Computed values

Within r2SCAN-L, AlRhFeHf in F-43m is found to have a volume of 14.4 Å³ per atom.
Within r²SCAN, Al4Au3IrTa4 in Amm2 (10 GPa) is found to have a volume of 15.5 Å³ per atom.
CoCu7 in I4/mmm was studied in PET-OMat-S (machine-learned potential), where its volume equals 11.7 Å³ per atom.
Within r²SCAN, Sn4CuPt3Ba2 in P-4m2 is found to have a volume of 24.1 Å³ per atom.